According to HSE06, PtNi₅ (P-3m1, no. 164) has a density of states within about 0.2 eV of the Fermi energy of 0.292 states/eV per atom, a spin polarization near E_F of -23.46 % and a maximum local spin moment of 1.119 μ_B.
According to r²SCANh, Pb₆Se₂SBr₆ (C2/m, no. 12) (remark: doubtful: it includes the strain energy of another functional's geometry) has an energy relative to the composition-weighted average of Pb₂SeBr₂ and Pb₂SBr₂ in their R-3m forms of 1.512 meV per atom.
According to SevenNet-l3i5 (machine-learned potential), a Si dopant on a Ga site (Si_Ga) in defect stannite zinc gallium selenide (I-42m, no. 121) (substituted fraction x = 1/10) has a ΔE_sub of 0.68 eV.
According to PBEsol, Ca2AgInSe4 (I-42m) has an E_f of -1.02 eV per atom.
At the PBEsol level, lithium oxide (001) (P4₂/mnm, no. 136) (film thickness 18.4 Å) shows an ionization potential (IP) of 4.90 eV.
At the PET-OMat-S (machine-learned potential) level, a Fe dopant on a Ru site (Fe_Ru) (site 1 of 3) in Ca₂Ru₃CoGe₄ (P-4m2, no. 115) (substituted fraction x = 1/9) shows a ΔE_sub of 0.48 eV.
According to r2SCAN, Co₂CuAgAl₄ (C222, no. 21) has a density of states within about 0.4 eV of the Fermi energy of 0.157 states/eV per atom, a Hill shear modulus of 81.46 GPa, a Hill-averaged Young's modulus of 208.2 GPa, an energy relative to the composition-weighted average of CoCuAl₂ and CoAgAl₂ in their Cmme forms of 12.05 meV per atom, a ν_VRH of 0.278 and a longitudinal sound speed in the polycrystalline material of 6.441 km s⁻¹.
According to PBEsol, Ni10AlGaAs2 (I4/mmm) has an E_f of -0.36 eV per atom.